Calculated properties

aluminum- and tantalum-codoped Hf₀.₅Zr₀.₅O₂, space group Pbcn (No. 60), cation-site fractions 6.25% Al and 6.25% Ta (epitaxially strained to the (001) plane of the polar phase at -2% biaxial strain, in its own lowest-energy orientation, single Hf₁₄Zr₁₄Al₂Ta₂O₆₄ SQS) was studied in r²SCAN+rVV10, where its Q_Bader(Al), mean equals 2.60 e, its Q_Bader(Hf), mean equals 2.73 e, its Q_Bader(Zr), mean equals 2.70 e, its Q_Bader(Ta), mean equals 3.05 e and its Q_Bader(O), mean equals -1.36 e.